DFT results

SrRh2O6 [P-31m, no. 162], platinum on the rhodium site, 1/6 substitution / HISS / N(E) within ~0.4 eV of EF 0.085 states/eV per atom / spin polarization around the Fermi energy -100 % / cell spin magnetic moment 11 μB / largest single-site spin moment (m_max) 1.025 μB
ordered Mg0.2Cd0.2Hg0.6Te [Cm, no. 8], phosphorus on the tellurium site (next to 3 Cd and 1 Hg), 1/15 substitution / PBEsol / ΔE_sub 1.20 eV